DFT results

- Hf$_{5}$Se$_{6}$Te$_{4}$ (#8), 2D sheet, 1 layer: HSE06+D3(BJ) (remark: doubtful: this k-mesh is coarse for a metal) conduction band minimum below the vacuum level 4.71 eV
- Fe$_{2}$PtNi(100) slab (#119), 5.5 Å film: PBEsol WF 4.78 eV
- CaZr4Zn5 (P4/mmm), (101) surface, 13.2 Å film: PBEsol DOS near E$_{F}$ (about ±0.2 eV) 0.863 states/eV per atom
- V12Al3Sn (Pmmm): r2SCAN lattice parameter along the a axis 4.855 Å, unit cell dimension b 4.864 Å, unit-cell parameter c 9.497 Å